crystal; space group; system; theory; remark; result
silicon (Si); -; calcium interstitial migration, path: the lowest for long-range travel, charge +2; HSE06; the same calculation in r2SCAN missed its lab check; "lowest principal value of the saddle's elastic dipole less the ground state's orientation average (positive if it expands the crystal) -9.4 eV; middle principal value of the saddle's elastic dipole less the ground state's orientation average (positive if it expands the crystal) 8.0 eV; highest principal value of the saddle's elastic dipole less the ground state's orientation average (positive if it expands the crystal) 8.0 eV"
vacant O site near the boundary between non-crystalline SiO₂ and non-crystalline InGaZnO₄; -; 5.9 Å into the amorphous SiO2 from interface 2, total charge 0, reaction: Si-Si + HF → Si-F + H-Si; r2SCAN; "one path at one site in one model; may include a change elsewhere in the stack; the reactants have a lower arrangement; not checked against measurements"; "forward barrier 1.54 eV; reaction energy (final less initial state) -0.52 eV"
W in place of one Si atom 0.6 Å below the Si-terminated hexagonal MoSi2(10-11) surface; -; -; BEEF-vdW on rescaled rev-vdW-DF2 geometries; the same calculation in rev-vdW-DF2 missed its lab check on pure metals; "substitution energy (W taken from solid W, Si returned to solid Si) 2.10 eV; segregation energy (from the like site 4.5 Å deep, negative if this site is favored) -0.41 eV"
freestanding 6-cation-layer (100) slab cleaved from bulk C2/m β-Ga₂O₃; -; indexed on a 12.2 × 3.0 × 5.8 Å cell, 2×1 cell, with 1 × (O replaced by 2 F) on each face per 35 Å² cell; one-shot HSE06 on r²SCAN+rVV10 orbitals and geometries; "not checked against measurements; the k-mesh can miss a band edge"; "ionisation energy (mean of both faces) 10.43 eV; electron affinity (mean of both faces) 6.17 eV; calculated band gap (counting any surface states) 4.25 eV"
ZnO:Si (P6₃mc) with [Si] = 5.9×10²⁰ cm⁻³ (1.39% of Zn sites); -; neutral dopants arranged periodically, fixed undoped r2SCAN cell, without spin-orbit interaction; LAK on r²SCAN geometries; not checked against measurements; Fermi level above the conduction band edge 1.182 eV
antiparallel bilayer of WSi2N4 sliding from AbBcBbA BaAcAaB to AbBcBbA CbBaBbC stacking; -; stacking listed bottom to top, anions in uppercase; LDA; "not checked against measurements; the LDA lacks long-range dispersion"; interlayer binding energy (in AbBcBbA BaAcAaB stacking) 12.56 meV/Å²
gas-phase dissociative ionization e⁻ + TeH(tBu) → Te(tBu)⁺ + H + 2 e⁻; -; -; CCSD(T)//ωB97X-D3(BJ); not checked against measurements; thermochemical threshold energy at 0 K 10.70 eV
freestanding (010)-oriented HfO₂ thin film 6 cation layers thick, cut from the ferroelectric orthorhombic Pca2_1 phase; -; polar axis along [001], (2×1) surface cell, no adsorbates; one-shot HSE06 on r²SCAN+rVV10 orbitals and geometries; not checked against measurements; "surface energy (mean of both faces) 1.72 J/m2; energy relative to the bulk monoclinic (P21/c) phase 541.7 meV per cation; energy of the crystal that it was cut from relative to the bulk monoclinic (P21/c) phase 71.9 meV per cation"
Ru₂Si; Pnma; silicon vacancy; LAK + defect scattering theory; not checked against measurements; residual resistivity in the dilute limit (averaged over directions) 38.6 μΩ cm per at.%
H₃PO₄-mediated Ga–P bond scission in the GaP model cluster Ga(OH)₂(H₂O)-PH₂ in water; -; 3 additional explicit H₂O, etchant at 1 mol L⁻¹, path starting with binding of the new group at the metal center; ωB97M-V/SMD//B3LYP-D4; "this method missed its lab check; includes the metal's uptake of water; the metal may hold too few waters"; "electronic energy of the reactant complex relative to the separated reactants -97.1 kJ/mol; electronic energy of the first transition state relative to the separated reactants (Ga-O forms) -72.3 kJ/mol; electronic energy of the first intermediate relative to the separated reactants (with the bond whole and a new group other than water on the metal) -114.8 kJ/mol; electronic energy of the second transition state relative to the separated reactants (2 H transfers) -30.8 kJ/mol; electronic energy of the second intermediate relative to the separated reactants (with the bond whole and a new group other than water on the metal) -92.2 kJ/mol; electronic energy of the third transition state relative to the separated reactants (Ga-P breaks) -92.4 kJ/mol"
quartz (silica); P3₂21; silicon-site arsenic next to oxygen-site nitrogen, C1 geometry, q = +1; r2SCAN; -; "bond length N-Si (at the defect) 1.763 Å; net spin moment 1 μB"
the reaction Ta(NH2)Cl4* → Ta(NH)Cl4* + H* on N-terminated ε-TaN(10-11); -; -; RPBE//rev-vdW-DF2; "this method puts whole depositions too far uphill; a bond is so stretched that an adsorbate may be little more than its pieces"; reaction energy (each species adsorbed separately) -1.15 eV
perovskite SrTiO₃ with 1 Sr replaced by La and 1 Ti by Al in a supercell of 4 formula units; -; lowest arrangement found, (111) film at -2% biaxial strain, space group P1, pseudocubic axes a ≤ b ≤ c; LDA; "not checked against measurements; for one orientation of the dopants"; "lattice constant a 3.778 Å; lattice constant b 3.784 Å; lattice constant c 3.816 Å; volume per formula unit 54.52 Å³; mean bond angle at the anions that join octahedra 168.7 degrees; largest deviation of a cell angle from 90° 1.5 degrees"
a-SiN:H with 20 at.% H (Si₄₄N₆₂H₂₆ model); -; reaction Si-H + H2O → Si-OH + H2 of one molecule with one Si-H bond, one 1.48 Å bond sampled as typical, leaving H initially bonded to 1 Si, attacked Si lying 1.48 Å from its H neighbour and 1.73, 1.74 and 1.81 Å from its three N neighbours; transition-state theory on r²SCAN+rVV10; "not checked against measurements; the glass is a bond-switching model; no tunnelling or back reaction"; log10 of the prefactor in s⁻¹ (including the zero-point term, 900 °C) 13.0
one H atom interacting with a free-standing 1H-WS₂ monolayer containing one V_S on its top face; -; -; HSE06-D3(BJ) on r²SCAN+rVV10 geometries; "r2SCAN+rVV10 missed the one such barrier measured; partly strain, at r2SCAN+rVV10's lattice constant"; "barrier to pass through the sheet from where it lands (from above) 2.38 eV; barrier to pass through the sheet from where it lands (from below) 0.83 eV; energy relative to the free atom (at the transition state for passing through) -0.19 eV; energy relative to ½ H2 (at the transition state for passing through) 2.07 eV"
gas-phase reaction Ru(iPr-amd)2 → Ru(iPr-amd) + iPr-amd; -; iPr-amd: N,N'-diisopropylacetamidinato; ωB97M-V//PBE0-D3(BJ); "not checked against measurements; a ground state's spin is unsure"; "bond dissociation enthalpy at 298 K 426.0 kJ/mol; Gibbs energy of reaction at 298 K and 1 bar 353 kJ/mol; Gibbs energy of reaction at 500 K and 1 bar 303 kJ/mol; Gibbs energy of reaction at 700 K and 1 bar 254 kJ/mol"
adsorbate-free anatase TiO₂(101); -; ordered monolayer of the carboxylic acid C12H24O2 (R-COOH → RCOO* + H*, R = undecyl, H* on a surface anion), molecules packed at 5.17 per nm², 2 to a cell; optB88-vdW on rev-vdW-DF2 geometries; "this kind of calculation missed its lab check; such changes were mostly too negative"; change in work function on coating (the step in the vacuum level, with no band bending) -0.86 eV
C15 KBi₂; -; crystal structure from r2SCAN; HSE06; without dispersion, so weakly bound layers or chains may lie too far apart; "ballistic conductance per area (across the (001) plane) 0.514 ×10¹⁵ S/m²; ballistic conductance per area (across the (110) plane) 0.521 ×10¹⁵ S/m²; ballistic conductance per area (across the (111) plane) 0.467 ×10¹⁵ S/m²"
initially bare Cu(110), then modified (added Cl: 1.4 per nm²); -; recoil ejection of Cl from the surface, kick along the outward normal to the Cl atom, which has 2 Cl-Cu bonds to the surface and is outermost, 0.72 nm² cell at 0 K, one trajectory after a recoil of 4.014 eV; r²SCAN molecular dynamics; the fragment may still share charge with the slab where its flight was stopped; "rise of the Cl (at 13.04 fs) 0.59 Å; rise of the Cl (at 24.44 fs) 1.03 Å; rise of the Cl (at 40.91 fs) 1.56 Å; rise of the Cl (at 57.68 fs) 2.00 Å; rise of the Cl (at 81.7 fs) 2.53 Å"
Ti(C6H6)2 adsorbed on Si-terminated C54-TiSi2(111) precovered with 17.6 Si per nm²; -; 1.82 nm² cell; rev-vdW-DF2; the layer is metastable; "shortest bond from adsorbate Ti to surface Si 2.78 Å; longest Ti-C bond length within the adsorbate 2.38 Å; longest C-C bond length within the adsorbate 1.43 Å"
amorphous ternary oxide containing indium and zinc in a mole ratio of 1 to 3; -; O atom (bonded to 1 In and 3 Zn at 1.91 to 2.08 Å), quenched structure 3, no defects; HSE06 on r²SCAN geometries; "such values missed their lab check; a learned potential made the glass; the sign means little, as η is near 1"; quadrupole coupling C_Q of ¹⁷O -1.89 MHz
isolated Nb atom on a suspended pristine 1H-NbS₂ monolayer; -; activated state for permeation through the membrane; rev-vdW-DF2; -; deformation energy of the sheet 5.76 eV
HF + SiF(OH)₂(NHSiH₃) reaction yielding SiH₃(NH₂) + SiF₂(OH)₂ in water; -; 1 M undissociated species in pure water, implicit solvent only; LC-ωPBE-D3(BJ)/SMD//B3LYP-D4; "checked against only a few measurements; the continuum hydrates HF too weakly"; Gibbs energy of reaction at 25 °C -59.4 kJ/mol
H-passivated diamond(111) with a single H on each top-layer C; -; "band of the bend of CH bonded to three C (mixed with the motion of the slab's own bonds; 10 modes per cell) at the reacting site before the step C-H* + MoO2Cl2 → C-MoO2Cl* + HCl, slab model with a cell area of 0.9 nm²"; rev-vdW-DF2; not checked against measurements; infrared intensity (per cell, field normal to the surface) 0.0 km/mol
silicon vacancy (V_Si) in the vicinity of the Si(001)-HfO₂ interface; -; 4.6 Å inside the Si from Si/HfO₂ interface 1 (top (001) face of Si), site with 4 bonds to Si; HISS; "one site in one model; one charge is only metastable; the defect moves or rebonds away from this site; not converged with the cell's size; the same calculation in HSE06 missed its lab check"; transition level above valence band of Si (-1/-2) 1.56 eV
cobalt disilicide (CoSi₂); Fm3̄m; CaF2 prototype, tensile axis ∥ [100], constant hydrostatic P = 4 GPa, other σ_ij relaxed, σ = ε = 0 under pressure alone; r2SCAN; "run without spin, though a magnetic state lies lower at the highest stress; past the first instability in r2SCAN"; "distance between the Si-Si neighbours that the load stretches most (at 60% tensile strain) 4.223 Å; distance between the Si-Si neighbours that the load stretches most (at 62.5% tensile strain) 4.289 Å; distance between the Si-Si neighbours that the load stretches most (at 65% tensile strain) 4.355 Å; distance between the Si-Si neighbours that the load stretches most (at 67.5% tensile strain) 4.421 Å"
polar orthorhombic Hf₀.₅Zr₀.₅O₂ whose cation sites are 6.25% Al and 3.12% Ce, with 1.56% of the O sites vacant to compensate; -; unstressed, a single quasi-random Zr₁₅Hf₁₄Al₂CeO₆₃ supercell, uniform P reversal in which polar and spacer layers trade places; LDA; "the same calculation in r2SCAN+rVV10 missed its lab check; real films switch at far lower fields"; "intrinsic coercive field from the path's steepest slope (forward) 9.1 MV/cm; intrinsic coercive field from the path's steepest slope (backward) 10.3 MV/cm"
titanium nitride (TiN); Fm3̄m; Zr on Ti's site at the coherent twin boundary through the cations on (111); r2SCAN; -; "Bader charge of Zr (on the site nearest the fault plane) 1.91 e; distance from Zr to its nearest atom (on the site nearest the fault plane) 2.213 Å; Bader charge of Zr (far from the fault) 2.08 e; distance from Zr to its nearest atom (far from the fault) 2.182 Å; relaxation volume (far from the fault) 5.8 Å³"
ZrO₂(1̄11) (monoclinic, hydroxylated, bridging OH at 4.5 nm⁻²); -; "surface Zr atom (bonded to 7 O; 2.0 Å below the surface's top heavy atom; one of 6 alike)"; HSE06 ΔSCF on r²SCAN+rVV10 geometries; "its lab check passed, but had no case like this; its calibration, in a metal, may not carry over; less sure for a transition metal in a compound"; core-level Zr 3d5/2 binding energy (from the vacuum level, calibrated to one measured line) 186.27 eV
gaseous InMe2(OH)⁺; -; doublet, cation of: hydroxodimethylindium; ωB97X-D3(BJ); -; zero-point energy 2.250 eV
vacant O site near the boundary between non-crystalline HfO₂ and non-crystalline InGa₃Zn₂O₈; -; 6.3 Å into the amorphous InGa3Zn2O8 from interface 1, total charge +1, reaction: H in the O vacancy → the vacancy + H on a nearby anion; HISS; "one path at one site in one model; not checked against measurements"; forward barrier 1.36 eV
the reaction Ru(EtCp)* → Ru(cyclo[C(CHCH3)CHCHCHCH])* + H* on Al-terminated RuAl(100); -; -; rev-vdW-DF2; this method missed its lab check; activation barrier from the adsorbed reactant 1.23 eV